Simulation summary

α-quartz SiO2(10-10) with 7.6 × 10¹⁴ vicinal silanols cm⁻², etch step (*O)3SiF + HF(g) → (*O)2SiF2 + *OH (HF breaking the Si-O back bond), 1.31 nm² surface cell by RPBE//r2SCAN+rVV10 (remark: r2SCAN+rVV10 missed its lab check on barriers; a lower path may exist) -> E(TS) − E(adsorbed reactants) 2.07 eV, ΔE‡ measured from the separated reactants 1.78 eV, activation energy of the reverse reaction 1.88 eV